Computed values

When cubic NaMnH3 (space group Pm-3m, No. 221) (+0.75% biaxial strain in the (111) plane) is calculated with GGA-PBE (remark: not the ground state; doubtful: it includes the strain energy of another functional's geometry), the strain energy is -1.210 meV/atom. When 4H-SiC (space group P63mc) (+2% uniaxial strain along [11-20], other dimensions held) is calculated with GFN1-xTB (tight binding), the strain energy is 5.456 meV/atom and the longitudinal stress in uniaxial tension (+) or compression (−) is 7.626 GPa. We ran GGA-PBE on trigonal ordered Cd0.5Zn0.5S (space group P3m1, No. 156) (-1.5% biaxial strain in the (0001) plane) and found that its strain energy is 3.498 meV/atom and its average in-plane stress (σxx + σyy)/2 (tensile > 0) is -1.648 GPa. When Ti2NbVN4 (space group C2/m) (+1.6% biaxial strain in the (100) plane) is calculated with MACE-MPA-0 (machine-learned potential), the strain energy is 5.215 meV/atom and the average in-plane stress (σxx + σyy)/2 (tensile > 0) is 5.362 GPa.